Compound, Symmetry, Theory, Field gradient Vzz at N [10²¹ V/m²], Asymmetry η of the gradient at N, Frequency of ¹⁴N's highest NQR line [MHz]
CN2O2Y2, #164, r²SCAN+D4, 1.50, 0.00, 0.557